1. α-cristobalite SiO2(101) with 4.9 single silanols per nm², gain peak (mostly the O-H stretch of hydrogen-bonded OH bonded to Si; the highest in wavenumber of 3 such) in the infrared difference spectrum (after less before, reacting groups only, field normal to the surface, 20 cm-1 line width) of the step O-H* + Si(nPr)(OMe)3 → O-Si(OMe)3* + C3H8, 1.6 nm² cell: r2SCAN+rVV10 (remark: not checked against measurements; the product may have lower forms) IR intensity gained per cell (single-line equivalent at equal height) 11 km/mol
2. C-substituted InAlP2 (P-4m2, 6.25% of In atoms replaced, dopant density 6.8×10²⁰ cm⁻³), chemically ordered alloy, neutral supercell dopants, host r2SCAN lattice constants, m site symmetry, SOC neglected: TASK on r2SCAN geometries (remark: not checked against measurements; another form is close in energy, and other methods may prefer it) computed band-centre energy of the second-lowest majority-spin gap-state band, referenced to the VBM 2.27 eV, computed E_min − E_VBM of the second-lowest majority-spin impurity band in the gap 2.05 eV, computed upper band edge of the second-lowest majority-spin defect band in the gap, relative to the valence band top 2.35 eV, electron occupancy of the next-to-lowest majority-spin impurity band in the gap 0.0 %, C weight of the second-lowest majority-spin in-gap impurity band 15 %, share of the second-lowest majority-spin intragap impurity band carried by the host atoms adjacent to the C dopant 32 %
3. clean c-TaN(100) with a distorted structure, N atom (bonded to 2 C and Zr, and to Ta of the surface; N-C 1.47 to 1.48 Å, N-Zr 2.33 Å, N-surface Ta 2.33 Å; one of 2 alike) of intact adsorbed Zr(NEtMe)4, coverage 0.65 × 10¹⁴ cm⁻²: r2SCAN ΔSCF on r2SCAN+rVV10 geometries (remark: not checked against measurements; the thin slab distorts; the surface is metastable, as it has a lower form; the slab is probably too thin, so it may be 0.4 eV off; the hole is probably overscreened in this small cell) core-level N 1s binding-energy shift (relative to N bonded to 2 C and Zr in gaseous Zr(NEtMe)4, after adding the adsorbate-free surface's work function) -0.29 eV, final-state (screening) part of the N 1s shift (relative to N bonded to 2 C and Zr in gaseous Zr(NEtMe)4, after adding the adsorbate-free surface's work function) -1.84 eV
4. single scandium adatom on suspended monolayer InSe without defects: HSE06+rVV10 on r2SCAN+rVV10 geometries (remark: the same calculation in r2SCAN+rVV10 missed its lab check; a lower state that displaces an atom of the sheet isn't counted) E_ads at the most favorable site, referenced to the isolated atom, positive for binding 2.85 eV
5. hafnia (HfO2) [Pca21, No. 29], Sr substituting for Hf, μ_tot(q = +2) = 2 μB, μ_tot(q = +1) = 1 μB, q = +1 in a metastable atomic configuration: DFT-r2SCAN (remark: the same atoms are lower as another defect; one charge would lose its carrier to a band; from an extrapolated curve; such values missed their lab check) E(q = +2, Req of q = +1) − E(q = +2, Req of q = +2) 0.83 eV, Huang–Rhys factor in charge state +2, starting from the geometry of charge state +1 25
6. short-circuited TiN(111)/Hf0.5Zr0.5O2(001)/TiN(111) capacitor with a polar Pca2_1 film and Ti-terminated electrodes, 8-cation-plane film, ordered alloy, TiN (rock salt) strained in-plane to the film, abrupt interfaces, single domain, P referenced to cubic fluorite, Ta replacing the metal in the electrode's interfacial plane at the top interface, P pointing toward the top interface: spin-polarized r2SCAN+rVV10 on geometries relaxed without spin (remark: the same calculation in HSE06 missed its lab check) electron Schottky barrier height with polarization pointing away from the interface 0.92 eV, electron Schottky barrier height with polarization pointing toward the interface 1.32 eV, hole injection barrier at the electrode from which the polarization points away 3.70 eV, hole injection barrier at the electrode to which the polarization points 3.29 eV
7. amorphous 3:1:1 indium-gallium-zinc oxide, O atom (bonded to 3 In and 1 Zn; 3.37 Å from the defect) at interstitial H (charge +1; as a hydroxyl; nearest metals In at 2.5 Å, Ga at 2.6 Å, In at 2.7 Å, In at 2.7 Å and In at 2.7 Å): LAK on r2SCAN geometries (remark: such values missed their lab check; a learned potential made the glass) ¹⁷O quadrupole coupling C_Q (eQV_zz/h) -1.15 MHz
8. β-Si3N4(0001) with 6.0 NH2 and 6.0 NH per nm², band of the bend of NH bonded to two B and Si (the higher in wavenumber of 2 such; one mode per cell) at the reacting site after the step N-H* + B2H6 → N-B2H5* + H2, 1.5 nm² cell: r2SCAN+rVV10 (remark: such values missed their lab check in r2SCAN+rVV10; the product may have lower forms) harmonic vibrational wavenumber ν̃ 1366 cm^-1